Crystal  Case  Theory  Remark  Spin density integrated over the atom's Voronoi cell [electrons]
silicon (Si)  complex formed by As at a substitutional site and Pt at a substitutional site (As_Si–Pt_Si), charge -1, spin 1, about C3v symmetry, nucleus: Si with 4 Si at 2.36 Å, 5.93 Å from the atom with the most spin, mean of 6 alike  r²SCAN on HSE06 geometries  the ground state is unsure; sensitive to the k-mesh  0.037